We ran PBEsol on the band of the antisymmetric Al-C stretch of CH3 bonded to Al (one mode per cell) at the reacting site after the step O-SiMe3* + AlMe3 → O-AlMe2* + SiMe4 (earlier: SiMe3(NMe2) binds at O-H and loses NMe2 as HNMe2) on hydroxylated α-Al$_{2}$O$_{3}$(0001) surface with 15.3 bridging OH groups per nm² (1.4 nm² cell) (remark: not checked against measurements; the product may have lower forms; less sure, as it couples to atoms that were held; rough, from few k-points) and found that its in-plane IR intensity per cell (x + y) is 6.0 km/mol.
We ran transition-state theory with Eckart tunneling on r2SCAN-D4//ωB97X-D3(BJ) on GeCl$_{4}$ + SiHCl → GeCl$_{3}$SiHCl$_{2}$ (insertion, gas phase) (remark: the same calculation in ωB97M-V missed its lab check on rates; may be far slower at low pressure) and found that its log10 rate constant (cm3 molecule-1 s-1, 100 °C, high-P limit) is -12.5, its log10 rate constant (cm3 molecule-1 s-1, 200 °C, high-P limit) is -12.8, its log10 rate constant (cm3 molecule-1 s-1, 300 °C, high-P limit) is -13.0 and its log10 rate constant (cm3 molecule-1 s-1, 400 °C, high-P limit) is -13.2.
We ran rev-vdW-DF2//r2SCAN+rVV10 on the reaction 1/2 Cl2(g) → Cl(surface) on Rh(100) + 3.5 Cl/nm² (adsorbed on the bare surface) (1.15 nm² cell) (remark: r2SCAN+rVV10 missed its lab check) and found that its avg. reaction energy, zero to current coverage is -2.37 eV and its average ΔE of reaction over the coverage range from 0.9 per nm² to the present coverage is -2.35 eV.
We ran DD-PBE0 on HSE06 geometries on a palladium-on-titanium substitution (PdTi) in tetragonal SrTiO$_{3}$ (I4/mcm) (charge -2, spin 1, about Ci symmetry, nucleus: O with 1 Ti at 1.80 Å, 1 Pd at 2.12 Å and 4 Sr at 2.64 to 2.89 Å, 2.12 Å from the atom with the most spin, mean of 6 alike) (remark: some of the distortion may be the host's own) and found that its ¹⁷O isotropic hyperfine coupling constant is -42.8 MHz, its A$_{dip}$(¹⁷O) (A∥ = A$_{iso}$ + 2A_dip) is -6.68 MHz, its ¹⁷O quadrupole coupling constant is -1.87 MHz and its Voronoi spin population of the atom is 0.080 electrons.
When SiCl4 adsorbed on Si-terminated MnP-type RhSi(011) (axes b < a < c) precovered with 12.6 Si per nm² (1.58 nm² cell) is calculated with optB88-vdW//rev-vdW-DF2 (remark: the same calculation in rev-vdW-DF2 missed its lab check on clean surfaces; the search may have missed a lower arrangement of the layer), the energy of adsorption (negative = exothermic) is -0.57 eV and the shift in adsorption energy vs. the clean surface (positive if weaker) is -0.01 eV.
When Y on Al's site in wurtzite AlN (P63mc) (net spin 1 μB at charge +1 and 0 μB at charge 0) is calculated with r²SCAN (remark: one charge would lose its carrier to a band; such barriers missed their lab check, and real ones can be far lower), the classical thermal barrier for hole capture from the 1D configuration-coordinate model, starting charge state 0 is 0.27 eV.
When an O atom (bonded to 1 In, 1 Ga and 2 Zn; 2.79 Å from the defect) at an O vacancy holding one H (charge -1; as H on metal; the missing O was bonded to 3 In and 1 Ga; nearest metals Ga at 1.6 Å, In at 1.8 Å, In at 2.3 Å, In at 2.7 Å and In at 3.4 Å) in In-Ga-Zn oxide (amorphous, 3:1:1 metal atomic ratio) is calculated with r²SCAN (remark: such values missed their lab check; a learned potential made the glass; metals trap two of the electrons, and in HSE06 such forms are almost never as stable as charge +1), the NQCC C_Q for ¹⁷O is -2.47 MHz and the EFG tensor asymmetry is 0.16.
When Sr substituting for Hf at a (011)-oriented head-to-tail 90° domain wall in ferroelectric orthorhombic HfO$_{2}$ (Pca21) (a twin that exchanges b and c, by the operation (a,c,b), charge -2, defect at (0, 0, 0) of the non-polar parent's cell, one defect per 74 Å² of wall) is calculated with r2SCAN on r2SCAN+rVV10 geometries (remark: not checked against measurements; the periodic cell distorts the wall's potential step; uncorrected for its images' field, which can attract the wall), the magnitude of the defect energy difference between the two domains is 0.000 eV.
We ran rev-vdW-DF2 on 1L H-MoTe$_{2}$ on polar 1L Ga$_{2}$S$_{3}$ (α-In$_{2}$Se$_{3}$ type) (1×1 on 1×1 cells, the polar layer strained to fit, the polar layer's dipole towards H-MoTe2, which lies on its fourfold side) (remark: not checked against measurements; sensitive to the choice of valence shells) and found that its interlayer BE is 19.44 meV Å⁻² and its interlayer gap Δz between the interfacial atomic planes is 3.290 angstrom.
When an O-vacancy defect close to the Al$_{2}$O$_{3}$-on-In$_{0.5}$Ga$_{0.5}$As(001) interface (In$_{0.5}$Ga$_{0.5}$As termination: As) (1.3 Å into the amorphous Al2O3 from interface 2, the lower As-terminated (001) face of In0.5Ga0.5As against Al2O3, at a site bonded to 3 Al) is calculated with r²SCAN (remark: one site in one model; one charge is only metastable; includes a wider rearrangement of the stack; not converged with the cell's size; the same calculation in HSE06 missed its lab check), the +1/0 trap level above the In$_{0.5}$Ga$_{0.5}$As valence band edge is -0.60 eV.
We ran HSE06 on a Si vacancy with 2 added H atoms near the Si$_{4}$O$_{5}$N$_{2}$/Si(001) interface (3.4 Å into the Si from interface 1) (remark: one site in one model; one charge is only metastable; this method missed its lab check) and found that its E$_{t}$ − E$_{v}$ (+2/+1), Si is -0.22 eV, its E$_{t}$ − E$_{v}$ (+1/0), Si is -0.13 eV and its E$_{t}$ − E$_{v}$ (-1/-2), Si is 1.33 eV.
When missing O atom with S added, near the boundary of amorphous HfO$_{2}$ on amorphous In$_{2}$O$_{3}$ (0.6 Å into the amorphous In2O3 from interface 1) is calculated with r²SCAN (remark: one site in one model; a lower state of another sort isn't counted; a lower structure may be missing; the passivant doesn't stay bonded at the defect; includes a wider rearrangement of the stack; not checked against measurements), the passivation reaction energy with bulk orthorhombic S$_{8}$ as atom reservoir (exothermic if negative), Fermi level at midgap of amorphous In$_{2}$O$_{3}$ is -1.70 eV and the passivation energy, H$_{2}$S in and H$_{2}$ out, exothermic < 0, Fermi level at amorphous In$_{2}$O$_{3}$ mid-gap is -1.42 eV.